Simulation summary

Calculations on a Sb-for-Mg substitution (11-fold site) in β′-Mg9Si5 (1 in 18) with r²SCAN+SOC (remark: doubtful: it includes the strain energy of another functional's geometry) yield a substitution energy of 1.57 eV.

Calculations on a Mo-for-Ir substitution in L12 NbIr3 (1 in 24) with OFR2 (remark: doubtful: it includes the strain energy of another functional's geometry) yield a substitution energy of 0.99 eV.

With r²SCAN, we obtain for P substituting for N (next to 3 In, 2 Sc and 1 Y) in Y2ScInN4 (space group Pmm2) (1 in 16) a substitution energy of 1.74 eV.

Calculations on a Se-for-Te substitution in KMgTlSiTe4 (space group I222, #23) (1 in 16) with HSE06 yield a substitution energy of -0.52 eV.

Calculations on a Ga-for-Ti substitution in ordered inverse spinel dizinc titanate (1 in 4) with LDA (remark: doubtful: it includes the strain energy of another functional's geometry) yield a substitution energy of 5.12 eV.

Calculations on Sn substituting for In in InGeTe (space group R-3m) (1 in 8) with rev-vdW-DF2 yield a substitution energy of 0.77 eV.

With TM, we obtain for Ir substituting for Ru in MgSc3Ru2 (space group P4/mmm) (1 in 8) (remark: doubtful: it includes the strain energy of another functional's geometry) a substitution energy of -0.95 eV.

Calculations on a Zn-for-Pd substitution in delta-Pd2Al3 (space group P-3m1, #164) (1 in 18) with r²SCAN yield a substitution energy of 1.82 eV.

Calculations on an Ag-for-Ti substitution in TiNb2C2 (space group C2/c, #15) (1 in 6) with r²SCAN yield a substitution energy of 4.29 eV.

Calculations on a Sn-for-Zr substitution (17-fold site) in Zr5Ga3O (space group P63/mcm, #193) (1 in 20) with SOGGA (remark: doubtful: it includes the strain energy of another functional's geometry) yield a substitution energy of 1.51 eV.

Calculations on a Pt-for-Ni substitution in CaNi4Ga8 (space group C2/m, #12) (1 in 8) with PBEsol yield a substitution energy of -0.43 eV.

With PBEsol, we obtain for a Nb-for-Pt substitution in Cu3Au-type VPt3 (1 in 24) a substitution energy of -0.26 eV.